Q: What does hybrid DFT (HSE06) give for ZnSeF in C2?
A: The theoretical band gap is 2.5 eV.

Q: What does r2SCAN+U give for CaCoTeO6 in C2?
A: The volume per atom is 12 Å^3/atom.

Task: estimate the DFT (r2SCAN) result for LiBC2O4F2 in Cmcm.
Answer: stiffness matrix element C$_{44}$ 16.8 GPa, stiffness matrix element C$_{55}$ 10.1 GPa and stiffness matrix element C$_{66}$ 2.6 GPa

Q: What does r2SCAN+rVV10 give for K$_{2}$CdNpS$_{4}$ in P2/m, no. 10?
A: The electron effective mass along b is 2.5 m₀.

Task: estimate the hybrid DFT (HSE06) result for Ba3Lu2IrO9 in P-3m1.
Answer: theoretical band gap 1.8 eV

Q: What does DFT (r2SCAN) give for Ag$_{2}$PbZrF$_{8}$ in Pmmm, no. 47?
A: The E$_{hull}$ is 60 meV per atom, the cohesive energy E$_{c}$ is 4.45 eV/atom, the crystal density is 6.21 g/cm³ and the formation enthalpy with spin-orbit coupling is -2.646 eV/atom.

Q: What does DFT (r2SCAN) give for RhAuAl2 in Cm?
A: The unscreened Drude ħω_p is 3.87 eV, the unscreened plasma energy (minimum over polarisation directions) is 2.84 eV, the lowest bulk plasmon energy is 18.15 eV, the solar absorptivity of the opaque material is 48 %, the visible transmittance T$_{vis}$ at a film thickness of 10 nm is 24 % and the width of the hyperbolic frequency range is 0.00 eV.

Task: estimate the r2SCAN+rVV10 result for Cs$_{8}$O$_{3}$Cl$_{2}$ in C2/m, no. 12.
Answer: average Bader charge of Cs 0.76 e, average Bader charge of O -1.45 e and average Bader charge of Cl -0.87 e